DFT results

| Compound | Space group | System | Theory | Remark | Result |
|---|---|---|---|---|---|
| interstitial B at the Σ3 (112)[1-10] symmetric tilt grain boundary in CsCl-type RuAl | - | 1.15 solute atoms per nm² | LAK + Landauer transport | the same calculation in r2SCAN missed its lab check on pure metals' clean boundaries; may not be converged | change in specific resistance relative to the clean grain boundary 0.023 fΩ m²; RA 0.720 fΩ m²; average reflection probability R 49.5 %; area-normalised Landauer conductance, G/A 0.6881 ×10¹⁵ S/m² |
| a-SiO2 (4.1 Si-CH3/nm²) | - | surface O atom (bonded to 2 Si, and to Ta of the adsorbate; 0.9 Å below the adsorbate-free surface's top heavy atom) beside intact adsorbed TaCl5, areal coverage of 0.69 per square nanometer | PBEsol ΔSCF on r²SCAN+rVV10 geometries | its lab check passed, but had no case like this; one small patch, and a learned potential made the glass | O 1s core-level binding energy (CLBE, from the surface's pre-adsorption vacuum level, aligned to one measured peak) 537.71 eV; ΔEB(O 1s) relative to the substrate line 0.40 eV |
| initially clean TiN(100) with 22.4 F atoms added per nm² | - | recoil ejection of F from the surface, topmost F, bonded to 1 surface Ti atom, initial velocity along the outward normal, 0.71 nm² supercell, T = 0 K | DFT-r2SCAN | - | interatomic distance in the F–Ti bond to the surface before momentum transfer 1.76 angstrom; atoms-in-molecules (AIM) charge on the kicked F before the impulse -0.57 e; average Bader charge on the bonded Ti neighbours prior to recoil 2.06 e |
| dissociation step *SiCl3CH3 → *CH3 + *SiCl3 on the (110) facet of Mo | - | - | rev-vdW-DF2 | this method missed its lab check; the path may rise further; only an estimate, as no saddle converged; further bonds break past the saddle | activation barrier relative to the adsorbed reactant 0.12 eV; apparent activation barrier, referenced to the gas-phase reactant -0.57 eV |
| Ru(0001) with adsorbed PF3 | - | - | rev-vdW-DF2 | this method missed its lab check | binding energy to the surface (negative if bound) -1.81 eV; formation energy referenced to gas-phase HF, PH3 and H2 -3.21 eV |
| unsupported 10-cation-layer slab model of the rutile (P42/mnm) TiO2 (001) surface | - | 2×2 lateral supercell (A = 84 Å²), top and bottom surfaces each carrying 4 NH3 | PBEsol on r²SCAN+rVV10 geometries | not checked against measurements; these methods wrongly put other TiO2 phases below rutile | total energy referenced to the bulk P42/mnm rutile phase and isolated NH3 molecules (T = 0 K) 127.9 meV per cation |
| Cl-loss channel forming Ta(GeH3)Cl3⁻ in DEA to gaseous Ta(GeH3)Cl4 | - | - | PBE0-D3(BJ)//ωB97X-D3(BJ) | not checked against measurements | thermochemical threshold at 0 K 1.83 eV |
| reaction Ir(EtCp)(CO)2* → Ir(CO)2* + (EtCp)* on Ir(111) | - | - | r²SCAN+rVV10//rev-vdW-DF2 | the same calculation in rev-vdW-DF2 missed its lab check | activation barrier relative to the adsorbed reactant 0.41 eV; apparent activation barrier, referenced to the gas-phase reactant -3.81 eV |
| a free-standing (101) film of 5 cation layers cut from tetragonal (P42/nmc) ZrO2 | - | indexed on a 3.6 × 3.6 × 5.2 Å cell, 1×2 cell, bare | r²SCAN+rVV10 | not checked against measurements | average nearest-neighbour bond length in cation plane 1 counted inwards from the surface (mean of upper and lower faces) 2.135 angstrom; average nearest-neighbour bond length in cation plane 2 counted inwards from the surface (mean of upper and lower faces) 2.157 angstrom; average nearest-neighbour bond length in cation plane 3 counted inwards from the surface (mean of upper and lower faces) 2.159 angstrom |
| a-InGaZnO (In:Ga:Zn = 1:3:2) | - | O atom (bonded to 1 In and 2 Ga; 2.96 Å from the defect) at interstitial H (charge -1; as H on metal; nearest metals In at 1.8 Å, Zn at 2.0 Å, In at 2.8 Å, Ga at 2.9 Å and Zn at 3.2 Å) | DFT-r2SCAN | such values missed their lab check; a learned potential made the glass; usually not the lowest form at this charge | C_Q(¹⁷O) 5.06 MHz; EFG asymmetry parameter η 0.39 |
| H adsorbed on clean Ni(111), coverage 28.9 nm⁻² | - | reaction 1/2 H2(g) → H(surface), A = 0.62 nm² per surface cell | RPBE//r²SCAN+rVV10 | r2SCAN+rVV10 missed its lab check; its electronic state is in doubt | mean energy change of the reaction on going from zero to this coverage -0.13 eV; mean energy of reaction for raising the coverage from 19.2 per nm² to this value 0.25 eV |
| a-InGaZnO (In:Ga:Zn = 3:1:2) | - | Ga atom (bonded to 4 O at 1.83 to 1.90 Å) (the lower in coupling of 2 such), non-defective cell, melt-quench realization 7 | HSE06 on r²SCAN geometries | such values missed their lab check; a learned potential made the glass | quadrupole interaction constant C_Q of the ⁷¹Ga nucleus 13.3 MHz |
| gaseous SnFI3 | - | name: fluorotriiodotin | ωB97M-V//ωB97X-D3(BJ) | not checked against measurements | vertical ionization potential 9.97 eV; adiabatic IE 9.58 eV; adiabatic electron affinity Eea 2.74 eV |
| CH3CHCH3* -> CH3CCH3* + H* on γ-TiAl(110) with Al termination | - | - | RPBE//rev-vdW-DF2 | - | activation barrier relative to the adsorbed reactant 1.44 eV |
| Lu3BC3 | Cmcm | r2SCAN structure, axes a < b < c | r²SCAN + Boltzmann transport with a constant mean free path | this method missed its lab check; the bands' parts of the mean Hall coefficient nearly cancel, so unequal scattering could change even its sign | ordinary low-field Hall coefficient RH for B ∥ a at 295 K (negative for electrons) -22.5 ×10⁻¹⁰ m³/C; ordinary Hall effect (OHE) coefficient in a weak b-axis magnetic field at 295 K (negative for electrons) -19.8 ×10⁻¹⁰ m³/C; ordinary part of the weak-field Hall coefficient at 295 K for H//c (RH < 0 if electron-like) 29.0 ×10⁻¹⁰ m³/C; directional mean of the ordinary Hall coefficient for ωcτ ≪ 1 at 295 K (RH < 0 for electrons) -4.45 ×10⁻¹⁰ m³/C |
| dissociative attachment process e + ScFCl2 → Cl⁻ + ScFCl in the gas phase | - | - | ωB97M-V//ωB97X-D3(BJ) | not checked against measurements | thermochemical threshold at 0 K 1.59 eV |
| non-crystalline InGaZnO4 | - | Zn atom (bonded to 4 O; 2.99 Å from the defect) at an O vacancy holding one H (charge +1; as H on metal; the missing O was bonded to 2 In, 1 Ga and 1 Zn; nearest metals Ga at 1.7 Å, In at 2.4 Å, Zn at 2.6 Å, In at 2.8 Å and Zn at 3.2 Å) | LAK on r²SCAN geometries | such values missed their lab check; a learned potential made the glass | ⁶⁷Zn NMR quadrupolar coupling parameter C_Q 18.0 MHz |
| wurtzite GaN | P63mc | F on N's site next to a vacancy of Ga, net spin 1 μB at charge +2 and 2 μB at charge +1 | HISS | the spin is unsure; may be a broken-symmetry spin state; such values missed their lab check | vertical PL energy, conduction band electron captured by the defect at q = +2 2.34 eV; vertical optical ionization energy, electron to the conduction band, initial charge state +1 3.80 eV; Eem for hole capture at q = +1 (vertical, if radiative) 0.26 eV; vertical optical ionization energy, hole to the valence band, initial charge state +2 1.72 eV |
| gaseous Hf(CH2SiH2CH2SiH2N(CH3)2)(N(CH3)2)3 | - | - | ωB97X-D3(BJ) | - | molecular dipole moment 3.04 D |
| Sr atom inserted into amorphous SiO2 | - | total charge +1, EF halfway between the band edges, sample mean over cells with the metal at each cell's lowest-energy site | HSE06 on r²SCAN geometries | not checked against measurements; a learned potential made the glass; charge or spin leaves the guest in some cells | solution energy referenced to the isolated Sr atom -2.63 eV |
| fragmentation of adsorbed CH3NH2 into CH3 and NH2 adspecies on Si-terminated NbSi2(10-12) | - | - | RPBE//rev-vdW-DF2 | the surface itself rearranges | activation barrier relative to the adsorbed reactant 1.55 eV |
| Si dangling bond (backed by two Si and one O) with P in place of the Si near the interface of HfO2/SiO2 on Si(001) | - | 0.5 Å into the silicon from its lower (001) interface with SiO2 (interface 4) | DFT-HSE06 | one site in one model | net spin magnetic moment in charge state 0 0.00 μB; shortest bond distance from the P atom, to a neighbouring O, charge state 0 1.634 angstrom; intrinsic atomic orbital charge, P atom, q = 0 0.36 e |
| gaseous CoI(CO) | - | name: carbonyliodocobalt | CCSD(T)//ωB97X-D3(BJ) | not checked against measurements; probably a little low, as the bonds to iodine come out too short | electron affinity (vertical) 1.74 eV; vertical detachment energy (VDE) of the anion 2.21 eV |
| reaction of HF with SiH2(OH)(SiH2SiH3) in water to give SiH2F(OH) and Si2H6 | - | un-ionized molecules at 1 M in pure water, without explicit solvation | r²SCAN-D4/SMD//B3LYP-D4 | checked against only a few measurements; the continuum hydrates HF too weakly | Gibbs free energy change for the reaction at 25 °C -142.7 kJ/mol |
| clean W(110) surface | - | C atom (in CO; bonded to O, and to 3 W of the surface) of the adsorbed product of the step Ru(dmbd)(CO)3 → Ru(dmbd)(CO)2* + CO* (dmbd = 2,3-dimethylbutadiene), areal coverage of 0.88 per square nanometer | r²SCAN ΔSCF on r²SCAN+rVV10 geometries | not checked against measurements; the product may have lower forms | shift in carbon 1s binding energy, after adding the work function of the surface without adsorbates, from that of carbon bonded to oxygen and ruthenium in Ru(dmbd)(CO)3 vapor -3.34 eV; initial-state part of the C 1s shift (relative to C bonded to O and Ru in gaseous Ru(dmbd)(CO)3, after adding the adsorbate-free surface's work function) -0.03 eV; final-state (screening) part of the C 1s shift (relative to C bonded to O and Ru in gaseous Ru(dmbd)(CO)3, after adding the adsorbate-free surface's work function) -3.31 eV |
| the gas-phase dissociative electron attachment e⁻ + SnH2(iPr) → SnH(iPr)⁻ + H | - | - | PBE0-D3(BJ)//ωB97X-D3(BJ) | not checked against measurements | thermochemical threshold at 0 K 0.93 eV |
| gaseous ZrBr | - | name: zirconium monobromide | CCSD(T)//ωB97X-D3(BJ) | a ground state's spin is unsure | vertical ionization potential 6.55 eV |
| heavily doped InGaZnO4 (R3m) in which 3.1×10²¹ zirconium atoms per cm³ replace 25% of the indium atoms | - | crystal with Ga and Zn in separate layers, periodic array of neutral dopants, at the undoped r2SCAN lattice, site symmetry 3m | DFT-r2SCAN | not checked against measurements | mean bond distance between the zirconium atom and its first neighbours 2.140 angstrom; min. NN distance of Zr 2.090 angstrom; largest distance from Zr to a nearest neighbor 2.190 angstrom; displacement Δr of Zr relative to the host lattice site 0.26 angstrom; mean nearest-neighbour distance at the substitution site in the pristine host 2.188 angstrom |
| Ge(001)-2×1:H with one Sb substituent at the partner site of the first atom's dimer | - | reaction H* + H* → H2(g) (recombinative desorption) at neighbouring atoms of two dimers in one row (Ge-H and Ge-H), no hydrogen adsorbed on antimony, 2.56 nm^2 supercell | rev-vdW-DF2//r²SCAN+rVV10 | r2SCAN+rVV10 missed its lab check on barriers | reaction barrier 1.34 eV; energy barrier of the reverse surface reaction, from adsorbed products 0.28 eV |
| amorphous Si3N4, surface groups: 4.3 NH2/nm² + 4.3 NH/nm² | - | reaction N-H* + Ru(EtCp)2 → N-Ru(EtCp)* + EtCpH (Ru(EtCp)2 = bis(ethylcyclopentadienyl)ruthenium) at a full inhibitor layer of pivalic acid (bound by tBuCOOH + NH2* → C5H9O2* + NH3; 3.4 per nm²), less one molecule per cell,, slab cell with a surface area of 1.16 nm² | optB88-vdW//r²SCAN+rVV10 | not checked against measurements; its edge-sharing tetrahedra may be unusually reactive; one patch of a glass that a learned potential made; the slab has a lower form | adsorbed-product state energy with respect to the isolated reactants 2.38 eV; reaction energy between isolated reactants and isolated products 2.00 eV |
| acid hydrolysis of the Si–Si bond in the silicon cluster model SiH(SiH3)2-SiH3 by H3O⁺ in aqueous solution | - | with 3 extra water molecules treated explicitly, 1 mol L⁻¹ etchant, direct pathway involving no adduct | r²SCAN-D4/SMD//B3LYP-D4 | this method missed its lab check; probably too high, as the hydronium must stay beside the bond | activation free energy at 25 °C (largest rise from the reactants or any earlier minimum) 183.6 kJ/mol; log10 of the reaction rate per bond in 1/s from the Eyring equation at 25 °C with 1 M etchant -19.4 |
| AlN in the NaCl (B1) structure containing 25% gadolinium on the metal sites | - | fully relaxed Al36Gd12N48 supercell, one special quasi-random structure | DFT (LDA) | not checked against measurements | unit-cell dimension a 4.328 angstrom |